Simulation summary

[PBEsol on HSE06 geometries] monoclinic ZrO₂, complex formed by O-site Cl and Zr-site La (Cl_{O}–La_{Zr}), charge +1, spin 1/2, on the O site with 3 Zr at a mean 2.09 Å, about C1 symmetry, nucleus: Zr with 7 O at 2.06 to 2.26 Å, 2.26 Å from the atom with the most spin (remark: this charge is never the stable one): quadrupole interaction constant eQV_zz/h for zirconium-91 = -31.8 MHz, N↑ − N↓ in the atom's Voronoi cell = -0.005 electrons